DFT results

crystal, space group, method, remark, formation energy referenced to the Cm phases of In4NP3 and Al4NP3 [meV per atom]
monoclinic AlIn3NP3, "Cm, No. 8", HSE06 hybrid DFT, doubtful: it includes the strain energy of another functional's geometry, -35.70
monoclinic Al3InNP3, "Cm, No. 8", PBE0, -, -34.99